Simulation summary

## B2 NiHf
PBEsol results
elastic constant C44: 47.74 GPa
Poisson's ratio (Hill average): 0.383
longitudinal speed of sound in a polycrystal: 4.189 km/s
transverse speed of sound in a polycrystal: 1.825 km/s
elastic Debye temperature: 245.9 K

## MnNi6Ga (space group P4/mmm, tetragonal)
SevenNet-0 (machine-learned potential) results
elastic constant C44: 71.99 GPa
Poisson's ratio (Hill average): 0.349
longitudinal speed of sound in a polycrystal: 4.955 km/s
transverse speed of sound in a polycrystal: 2.388 km/s
elastic Debye temperature: 356.6 K

## Ga4Al2As3Sb3 (space group P3m1, trigonal)
PBEsol results
elastic constant C44: 29.85 GPa
Poisson's ratio (Hill average): 0.265
Vickers hardness (empirical estimate): 4.966 GPa
longitudinal speed of sound in a polycrystal: 4.560 km/s
transverse speed of sound in a polycrystal: 2.577 km/s
elastic Debye temperature: 288.8 K

## AlW4Mo5 (space group P4/mmm, tetragonal)
MACE-MPA-0 (machine-learned potential) results
elastic constant C44: 101.9 GPa
Poisson's ratio (Hill average): 0.318
longitudinal speed of sound in a polycrystal: 5.670 km/s
transverse speed of sound in a polycrystal: 2.928 km/s
elastic Debye temperature: 389.6 K

## ZrAuGa (space group P63/mmc)
PET-OMat-S (machine-learned potential) results
elastic constant C44: 47.20 GPa
Poisson's ratio (Hill average): 0.320
longitudinal speed of sound in a polycrystal: 4.069 km/s
transverse speed of sound in a polycrystal: 2.094 km/s
elastic Debye temperature: 264.8 K

## VCoSi (space group R-3m, rhombohedral)
SevenNet-l3i5 (machine-learned potential) results
elastic constant C44: 41.30 GPa
Poisson's ratio (Hill average): 0.452
longitudinal speed of sound in a polycrystal: 6.156 km/s
transverse speed of sound in a polycrystal: 1.818 km/s
elastic Debye temperature: 258.9 K

## CrCo6Sn (space group P4/mmm, tetragonal)
PET-OMat-S (machine-learned potential) results
elastic constant C44: 129.2 GPa
Poisson's ratio (Hill average): 0.230
longitudinal speed of sound in a polycrystal: 5.639 km/s
transverse speed of sound in a polycrystal: 3.341 km/s
elastic Debye temperature: 485.7 K

## NiRhF6 (space group P-31c)
MACE-MPA-0 (machine-learned potential) results
elastic constant C44: 43.41 GPa
Poisson's ratio (Hill average): 0.171
longitudinal speed of sound in a polycrystal: 4.325 km/s
transverse speed of sound in a polycrystal: 2.724 km/s
elastic Debye temperature: 387.2 K

## Co3Ge2Te2 (space group R-3m)
MACE-MPA-0 (machine-learned potential) results
remark: doubtful: it relaxed to a cell whose proportions differ from the given one's by over 8%
elastic constant C44: 54.76 GPa
Poisson's ratio (Hill average): 0.259
longitudinal speed of sound in a polycrystal: 4.000 km/s
transverse speed of sound in a polycrystal: 2.282 km/s
elastic Debye temperature: 291.2 K

## Hf3Fe (space group Pm-3n, cubic)
r2SCAN results
remark: not the ground state
elastic constant C44: 34.46 GPa
largest spin moment on one atom: 2.761 μB
Poisson's ratio (Hill average): 0.382
longitudinal speed of sound in a polycrystal: 3.454 km/s
transverse speed of sound in a polycrystal: 1.512 km/s
elastic Debye temperature: 188.7 K

## Fe2CoNi9 (space group P4/mmm, tetragonal)
MEAM (force field) results
elastic constant C44: 113.8 GPa
Poisson's ratio (Hill average): 0.288
longitudinal speed of sound in a polycrystal: 5.995 km/s
transverse speed of sound in a polycrystal: 3.271 km/s
elastic Debye temperature: 486.2 K

## BaFeCoO6 (space group P312, trigonal), pressure: 1.5 GPa
PBEsol results
elastic constant C44: 37.93 GPa
largest spin moment on one atom: 1.998 μB
Poisson's ratio (Hill average): 0.336
longitudinal speed of sound in a polycrystal: 5.773 km/s
transverse speed of sound in a polycrystal: 2.868 km/s
elastic Debye temperature: 408.4 K

## Ti4InSiN2 (space group P-6m2, hexagonal)
PET-MAD-S 1.6 (machine-learned potential) results
elastic constant C44: 122.1 GPa
Poisson's ratio (Hill average): 0.225
longitudinal speed of sound in a polycrystal: 7.052 km/s
transverse speed of sound in a polycrystal: 4.203 km/s
elastic Debye temperature: 583.5 K

## ordered Ba0.5Ca0.5O (space group P4/mmm, tetragonal)
rigid-ion Morse (force field) results
elastic constant C44: 25.35 GPa
Poisson's ratio (Hill average): 0.272
longitudinal speed of sound in a polycrystal: 4.962 km/s
transverse speed of sound in a polycrystal: 2.777 km/s
elastic Debye temperature: 354.7 K

## SnTe3 (space group P4/mmm, tetragonal)
MACE-MPA-0 (machine-learned potential) results
elastic constant C44: 6.23 GPa
Poisson's ratio (Hill average): 0.328

## Sc3As2Se (space group P-3m1)
PET-MAD-S 1.6 (machine-learned potential) results
elastic constant C44: 63.33 GPa
Poisson's ratio (Hill average): 0.231
longitudinal speed of sound in a polycrystal: 5.593 km/s
transverse speed of sound in a polycrystal: 3.309 km/s
elastic Debye temperature: 398.4 K